DFT results

1. α-cristobalite SiO2(101) at a hydroxyl coverage of 4.9 nm⁻² (one OH per silanol Si), reaction O-H* + SiH2(NMe2)2 → O-SiH2(NMe2)* + HNMe2 (first ligand exchange), slab area 1.63 nm² per cell: HSE06-D3(BJ)//r²SCAN+rVV10 with a ωB97M-V cluster correction (remark: not checked against measurements) adsorption energy before reaction (negative if bound) -0.90 eV
2. Si(111), with one OH on each top Si atom, etch step (*Si)3Si(OH) + HBr(g) → (*Si)3SiBr + H2O(g) (HBr replacing OH), 1.15 nm² cell: HSE06-D3(BJ)//r²SCAN+rVV10 (remark: not checked against measurements; a proton is already shared or passed in the adsorbed state) adsorption energy before reaction (negative if bound) -0.66 eV
3. β-Si3N4(0001) with 6.0 surface NH2 and 6.0 surface NH species per square nanometre, reaction N-H* + FeCp2 → N-Fe(C5H5)* + CpH (first ligand exchange), periodic surface cell, 1.50 nm²: rev-vdW-DF2//r²SCAN+rVV10 (remark: not checked against measurements) adsorption energy before reaction (negative if bound) -0.46 eV, reaction energy (from the separated reactants to the separated products) 2.59 eV, reaction energy (from the separated reactants to the separated products, at the best site found) 2.36 eV, reaction energy (from the separated reactants to the adsorbed products, before desorption) 1.37 eV, desorption energy of the gaseous product 1.21 eV